alpha-quartz SiO₂, substitutional phosphorus on the oxygen site, charge +1, spin 1, about C1 symmetry, nucleus: O with 2 Si at 1.62 to 1.63 Å, 2.87 Å from the atom with the most spin
functional: HSE06 hybrid DFT
remark: the ground state is unsure
net p spin on the atom (in its PAW sphere): 0.037 electrons